Cu5Sb (C2/m)
functional: SevenNet-0 (machine-learned potential)
lowest ω$_{opt}$(Γ) (< 0 if imaginary): 85.13 cm-1